Simulation summary

- CsAuTe2Se(110) surface (C2/c), 11.6 Å film: TPSS (remark: doubtful: it includes the strain energy of another functional's geometry) surface energy 0.19 J/m2
- Ta3Al2C (P4132), Si substituting for C, 1 in 4: PBEsol substitution energy 2.55 eV
- Rb2MgHF3 (Immm): PBEsol (remark: without LO-TO splitting) highest zone-center phonon frequency 1135 cm-1
- Y2SiS (I41/amd), (100) surface, 11.2 Å film: HSE06 work function 3.78 eV